Computed values

amorphous oxide of Ga and Zn in the atomic ratio 5:1, Ga atom (bonded to 4 O at 1.80 to 1.91 Å), defect-free, quenched sample 6 by HSE06 on r²SCAN geometries (remark: such values missed their lab check; a learned potential made the glass) → C_Q(⁷¹Ga) -10.0 MHz
amorphous oxide of In and Ga in the atomic ratio 1:5, Ga atom (bonded to 4 O; 3.96 Å from the defect) at an O vacancy holding two H (charge 0; as two H on metals; the missing O was bonded to 3 Ga; nearest metals Ga at 2.0 Å, Ga at 2.1 Å, Ga at 2.5 Å, Ga at 3.4 Å and In at 3.5 Å) by HSE06 on r²SCAN geometries (remark: such values missed their lab check; a learned potential made the glass) → C_Q(⁷¹Ga) -14.4 MHz
non-crystalline Ga2O3, Ga atom (bonded to 4 O; 3.66 Å from the defect) at an O vacancy holding two H (charge 0; as two H on metals; the missing O was bonded to 3 Ga; nearest metals Ga at 1.7 Å, Ga at 2.1 Å, Ga at 2.9 Å, Ga at 3.2 Å and Ga at 3.5 Å) by LAK on r²SCAN geometries (remark: such values missed their lab check; a learned potential made the glass) → C_Q(⁷¹Ga) -24.1 MHz